Calculated properties

Crystal	System	Theory	Remark	Result
SiH<sub>3</sub>CH<sub>3</sub>* → SiH<sub>2</sub>CH<sub>3</sub>* + H* step on Si-terminated Mo<sub>3</sub>Si(110) at a CO precoverage of 3.0 nm⁻²	surface cell area 1.35 nm²	RPBE//rev-vdW-DF2	not checked against measurements	reaction energy relative to isolated adsorbed species, without coadsorbate interactions -0.02 eV
α-cristobalite SiO2(101) with 4.9 single silanols per nm²	band of the O-H stretch of hydrogen-bonded OH bonded to Si (one mode per cell) at the reacting site before the step O-HfCl3* + tBuOH → O-HfCl2(OtBu)* + HCl (earlier: HfCl4 binds at O-H and loses Cl as HCl), 1.6 nm² cell	r²SCAN+rVV10	-	average length of the stretching bonds 0.969 Å; Cartesian harmonic force constant k coupling the two atoms along their bond 45.3 eV/Å²; hydrogen-bonding distance r(H···Cl) 2.26 Å
gaseous AlH(NEt2)	name: (diethylamido)hydridoaluminium	binary-encounter-Bethe (BEB) theory on G0W0 levels//ωB97X-D3(BJ)	not checked against measurements	total electron ionization cross section at 8 eV 0.0739 Å²; total electron ionization cross section at 10 eV 0.719 Å²; total electron ionization cross section at 12 eV 1.48 Å²; total electron ionization cross section at 15 eV 3.54 Å²; total electron ionization cross section at 20 eV 7.72 Å²; total electron ionization cross section at 30 eV 13.5 Å²
B4 ZnO	substitutional tellurium impurity at the oxygen site, total magnetic moment 1 μB for q = +1 and 0 μB for q = 0	HSE06	-	(0/+) CTL above the VBM 0.87 eV; donor ionization energy (0/+) 1.67 eV